Simulation summary

DFT (r2SCAN) gives a substitutional vanadium impurity at the Ti site in TiN [#225] a Bader charge of V of 1.58 e, a magnetic moment of V of 1.54 μB, a relaxation volume of -0.8 Å³ and a shortest V-N distance of 2.12 Å.

DFT (r2SCAN) gives interstitial vanadium diffusion in TaC [#225] a Bader charge of V (in the lowest state) of 1.04 e, a magnetic moment of V (in the lowest state) of 0 μB, a relaxation volume (in the lowest state) of 20.4 Å³, a shortest V-C distance (in the lowest state) of 1.93 Å and a shortest V-Ta distance (in the lowest state) of 2.35 Å.

DFT (r2SCAN) gives interstitial vanadium diffusion in TaN [#189] a Bader charge of V (at the transition state) of 0.91 e, a magnetic moment of V (at the transition state) of 0 μB, a relaxation volume (at the transition state) of 16.6 Å³, a shortest V-N distance (at the transition state) of 2.07 Å and a shortest V-Ta distance (at the transition state) of 2.19 Å.